Within harmonic transition-state theory on optB88-vdW//rev-vdW-DF2, CH2CHCHCH2(ads) → CH2CHCCH2(ads) + H(ads) on the Ir(111) surface (remark: the same calculation in rev-vdW-DF2 missed its lab check on barriers) is found to have a base-10 logarithm of the forward reaction rate constant in s⁻¹ at 200 °C of 10.2, a base-10 logarithm of the forward reaction rate constant in s⁻¹ at 300 °C of 10.7, a base-10 logarithm of the forward reaction rate constant in s⁻¹ at 400 °C of 11.0, a base-10 logarithm of the per-site reverse rate constant in s⁻¹ at 300 °C and unit coverages of 7.2 and a common logarithm of the reaction probability per molecule striking the surface from the gas at 300 °C of 0.0. Substitutional Fe (Mo site) at the 1/2⟨111⟩ dislocation of edge character in Mo (Im-3m, #229) (Burgers vector b = 1/2⟨111⟩, ξ = ⟨112⟩, glide on (110), linear defect density of 1 per 7.7 Å) was studied in DFT (PBEsol), where its nearest-neighbor distance of Fe in the bulk equals 2.7 Å, its Löwdin atomic charge on Fe (bulk) equals 0.49 e and its Hirshfeld magnetic moment of Fe in the bulk equals 2.28 Bohr magnetons. Within ωB97M-V/C-PCM//B3LYP-D4, aqueous-phase scission of the silicon–oxygen bond in Si(OSiH3)2F-OSiH3 (a molecular model for SiO2) by the H2F3⁻ ion (1 M etchant, 3 more waters treated explicitly, associative channel, distinct from the lowest-lying path found) (remark: this method missed its lab check) is found to have an effective activation Gibbs energy at 25 °C (maximum rise above the lowest preceding minimum, reactants included) of 58.8 kJ mol⁻¹. SiMe3(NMe2) adsorbed on Si(111), with one H on each top Si atom (coverage 0.87 per nm², intact) was studied in r²SCAN+rVV10, where its adsorbate net charge from Bader analysis equals 0.01 e and its E_vac(after adsorption) − E_vac(before adsorption) equals -0.21 eV. Within RPBE, the CsCl-type NiAl(110) / 4 atomic planes of bcc Ta(110) / CsCl-type NiAl(110) junction (listed from the bottom up, matched at 4:6:4 surface cells, each crystal's close-packed rows turned from the last one's by 16° then 16°) (remark: the same calculation in r2SCAN missed its lab check; an idealized interface) is found to have a work of adhesion Wad between the Ta layer and the top NiAl layer of 3.24 J/m2. A C atom (bonded to 2 O, and to Co of the surface) of intact adsorbed CO2 on clean Si-Co-Si trilayer-terminated CoSi2(111) (areal coverage of 0.91 per square nanometer) was studied in r²SCAN+rVV10, where its shortest C–O bond equals 1.30 Å, its longest C–O bond equals 1.31 Å, its adsorbate–surface C–Co bond length equals 1.85 Å and its height above the topmost non-hydrogen atom of the adsorbate-free surface equals 1.1 Å. interstitial H in amorphous In-Ga-Zn oxide (In:Ga:Zn = 2:1:3) (162-atom sample no. 7, Fermi level at the conduction band minimum, against ½H2) was studied in DD-PBE0 (remark: a learned potential made the glass; not checked against measurements; includes a lasting rearrangement of the glass), where its energy of formation at the most favourable site as a hydroxyl group with two neighbouring trapped electrons (charge -1) equals -1.00 eV. The initial uptake of bis(tert-butylimido)bis(dimethylamido)molybdenum after the inhibitor (dimethylamino)trimethylsilane (100 Pa; a full layer wherever it stays) on bare Mo(110) versus amorphous Si3N4 with 4.3 NH2 and 4.3 NH per nm² (precursor at 10 Pa) was studied in transition-state theory on r²SCAN+rVV10 (no better than guessing on published processes) (remark: this method missed its lab check on sticking probabilities; first steps on ideal surfaces, not a film's selectivity; one patch of a glass that a learned potential made; the slab has a lower form; this approach missed its lab check on selectivity; uptake on Mo(110) may be too low), where its lg of the substrate-to-substrate uptake rate ratio, Mo(110) divided by Si3N4, T = 150 °C equals -7.2. Within HSE06 on r²SCAN+rVV10 geometries, a free-standing (112) film of 6 cation layers cut from anatase (I41/amd) TiO2 (in-plane lattice relaxed, with areas as cut, bare) (remark: this method missed its lab check; the k-mesh can miss a band edge) is found to have a bulk-referenced ionization potential (average of the two surfaces) of 8.98 eV. an initially uncovered monoclinic-phase HfO2 (-111) facet following adsorption of 6.9 HCl per square nanometre (1.31 nm² surface cell) was studied in r²SCAN+rVV10 (remark: a rebuilt layer, which a real surface needn't reach; from a provisional projection), where its average ICOHP of the H-O bonds for added H coordinated to 1 O equals -8.65 eV and its ICOBI bond index of the H–O bonds, averaged over added H with O coordination number 1 equals 0.68. Within DD-r²SCAN, Ti on the Al site in AlN (lowest-energy structure taken separately for each charge) (remark: not checked against measurements) is found to have a lowest principal elastic dipole moment at charge -1 and EF = Ev (positive sign: defect expands the lattice) of 0.3 eV, an intermediate principal component of the defect elastic dipole in charge state -1, Fermi energy at the valence-band maximum, positive for a defect that expands the host of 17.1 eV and a largest principal value of the elastic dipole tensor in charge state -1 with the Fermi level at the VBM (positive for lattice expansion) of 17.1 eV. the gas-phase reaction Al(CH2CHCH2)(C2H5)2 → AlH(CH2CHCH2)(C2H5) + C2H4 was studied in rev-vdW-DF2//PBE0-D3(BJ) (remark: the same calculation in ωB97M-V missed its lab check on main-group barriers; a bond opens before this saddle, over an unknown barrier), where its activation enthalpy of an individual reaction step at 298 K equals 116.5 kJ mol⁻¹.